Formula	Symmetry	Theory	Calculated band gap [eV]
Sr₂H₃NO₆	P6̄2m, hexagonal	hybrid DFT (HSE06)	4.71